{"compound": "monoclinic Cu₂GaAlO₄", "space_group": "C2/m", "system": "neutral H in an interstitial position, biaxially strained by +2.4% in the (10-10) plane, cell of 32 atoms", "method": "PBE+rVV10L", "calculated E_LUMO − E_HOMO [eV]": 0.000}